Computed values

## monoclinic iron technetium oxide Fe3TcO8 (C2), (001)-oriented surface
r2SCAN results
surface energy: 0.46 J/m2

## rhombohedral niobium vanadium carbide NbV2C2 (R-3m), (01-18)-oriented surface
r2SCAN results
surface energy: 2.28 J/m2

## Nb8Mn12Be3Zn (P2/m), (10-2) surface, no spin
PBEsol results
surface energy: 3.10 J/m2

## Sc2Mn3Ni (R-3m), (11-26) surface
r2SCAN results
surface energy: 1.78 J/m2

## orthorhombic CmNi (Cmcm), (010)-oriented surface
r2SCAN results
surface energy: 0.85 J/m2

## LiO3 (Imm2), (013) surface
r2SCAN results
remark: may be polar
surface energy: 0.25 J/m2

## K5BaNb6O18 (Immm), (141) surface
r2SCAN results
surface energy: 1.09 J/m2

## orthorhombic yttrium copper sulfide YCuS2 (Pnma), (011)-oriented surface
r2SCAN results
remark: perhaps lowered by a distortion
surface energy: 0.56 J/m2

## orthorhombic calcium technetium oxide CaTcO3 (Pnma), (100)-oriented surface
r2SCAN results
surface energy: 1.61 J/m2

## trigonal lanthanum technetium oxide La2Tc3O9 (P-3c1), (01-11)-oriented surface
r2SCAN results
surface energy: 1.36 J/m2

## tetragonal intermetallic Mn8Cu3Ga5 (P4/mmm), (100)-oriented surface
r2SCAN results
surface energy: 1.66 J/m2

## hexagonal scandium iron silicide Sc2Fe3Si (P6_3/mmc), (10-12)-oriented surface
PBEsol results
surface energy: 2.24 J/m2

## trigonal Hg3Cd4Te6I2 (P3m1), (01-11)-oriented surface
r2SCAN+rVV10 results
surface energy: 0.32 J/m2

## orthorhombic intermetallic FeBi3 (Pnma), (302)-oriented surface
r2SCAN+rVV10 results
surface energy: 0.34 J/m2

## tetragonal calcium copper nickel nitride Ca2CuNiN2 (P4_2/mnm), (001)-oriented surface
r2SCAN results
surface energy: 1.37 J/m2

## LiNbO3-type lead nickelate, (10-14)-oriented surface
r2SCAN results
surface energy: 1.08 J/m2